First-principles data

Compound & Symmetry & Functional & Remark & Result \\
\hline
a-SiO2/(Ba,B)Ox/a-HfO2 (Ba:B = 75:25 in the interlayer) & - & DFT (r2SCAN) & a learned potential made the glass & added thickness 2.84 Å; energy per cation from its crystalline oxide -1.31 eV \\
Fd-3m Si(110) on P21/c SrNb2O6(010) & - & r2SCAN+rVV10 with HSE06 band edges & - & valence offset (film less substrate) 3.69 eV; conduction offset (film less substrate) 0.296 eV \\
cubic CdS(110) on top of ZrOS(110) & - & r2SCAN+rVV10 & - & work of separation 1.26 J/m²; shortest distance across 2.40 Å; interface dipole 0.159 eV \\
BaTe(100) on top of SrCaSn(100) & - & r2SCAN+rVV10 & - & work of separation 0.750 J/m²; shortest distance across 3.14 Å; interface dipole 0.345 eV \\
NbRu(101) deposited on AlP(110) & - & r2SCAN+rVV10 with HSE06 band edges & this method failed a lab check: a barrier's change between two metals on one substrate & electron barrier 0.268 eV; hole barrier 2.00 eV \\
K2Te(110)/CsPbCl3(110) heterointerface & - & r2SCAN+rVV10 with HSE06 band edges & - & valence offset (film less substrate) 0.393 eV; conduction offset (film less substrate) 1.62 eV \\
ML GeSe contacted by HfTe2 & - & r2SCAN+rVV10 & - & unrelaxed work of separation 0.305 J/m²; spacing 3.44 Å; work function of the contact 4.87 eV; change of vacuum level on adding the sheet 0.00844 eV \\
PTi3 & Cmcm & DFT (PBEsol) & - & computed band gap 0.00 eV \\